Computed values

At the r2SCAN+rVV10 level, a sheet of Zr2SSe3 (space group Pmn21) (2-layer) (remark: doubtful) shows an ionization energy of 5.99 eV.

At the SCAN level, a TlCdSbCl6(11-20) slab (space group P312) (13.7-Å-thick slab) shows an ionization energy of 6.93 eV.

At the mBEEF level, the (001) surface of KLiCu2Cl4 (space group I222) (16.0 Å film) (remark: doubtful: the result may owe much to the strain of another method's geometry) shows an ionization energy of 5.55 eV.

At the HSE12s+SOC level, an AlB2P2As(100) slab (space group C2) (15.4-Å-thick slab) shows an ionization energy of 5.32 eV.

According to DFT-PBEsol, a (001) film of CsAuTe (t ≈ 14 Å, outermost Cs atoms replaced with Rb) has an ionization energy of 3.76 eV.

At the HLE17 level, a sheet of SrThBr6 (space group Pmma) (1 layer) shows an ionization energy of 8.24 eV.

At the HSE12s level, a digallium tetraiodide(100) slab (space group C2) (16.5-Å-thick slab) shows an ionization energy of 6.97 eV.

At the TASK level, the (100) surface of TlSbF6 (space group C2/m) (11.4 Å film) shows an ionization energy of 8.93 eV.

At the MS0 level, a BeZnS2(110) slab (space group I-42d) (5.4-Å-thick slab) shows an ionization energy of 6.61 eV.

According to DFT-HSE06, a Zn3Se2Te(10-10) slab (space group P63mc) (10.6-Å-thick slab) has an ionization energy of 5.68 eV.

At the r2SCAN+rVV10 level, a tristrontium diarsenide(010) slab (space group Immm) (6.0-Å-thick slab) shows an ionization energy of 3.03 eV.

At the vdW-DF2 level, a (010) film of BeZnSe2 (about 8 Å thick ({110} on the underlying cubic axes), with Te for the outermost Se) shows an ionization energy of 4.74 eV.

According to DFT-HSE06, the (10-10) surface of ScGaN2 (space group R-3m) (4.5 Å film) has an ionization energy of 3.32 eV.

At the DFT-HSE06 level, a BaMgAsH(11-20) slab (space group P3m1) (9.0-Å-thick slab) shows an ionization energy of 4.53 eV.

According to HSE06+D3, a sheet of Ca2PbI6 (space group P-31m) (1-layer slab) has an ionization energy of 7.08 eV.

At the DFT-HSE06 level, a sheet of YFBr2 shows an ionization energy of 8.28 eV.

According to DFT-HSE06, a Ba2SiO2S2(010) slab (space group P21/m) (15.1-Å-thick slab) has an ionization energy of 6.07 eV.

According to HISS+SOC, the (010) surface of AgCdGaTe3 (space group Cm) (8.9 Å film) has an ionization energy of 5.74 eV.

According to DFT (LDA), a sheet of HBiSe2O6 (space group Cc) (1 layer) (remark: doubtful) has an ionization energy of 6.48 eV.

At the HSE12s+SOC level, a K5AuCl4(010) slab (space group C2/m) (8.9-Å-thick slab) shows an ionization energy of 4.98 eV.

According to HISS, the (010) surface of ScAgF4 (space group P21/c) (12.9 Å film) has an ionization energy of 8.42 eV.

At the HSEsol level, a Mg2ZnO3(100) slab (space group Cmc21) (9.8-Å-thick slab) shows an ionization energy of 6.51 eV.

At the DFT-PBEsol level, the (10-10) surface of TlNO2 (space group P3121) (11.1 Å film) shows an ionization energy of 5.25 eV.

According to DFT-PBEsol, a SrAs(100) slab (space group Immm) (9.1-Å-thick slab) has an ionization energy of 2.80 eV.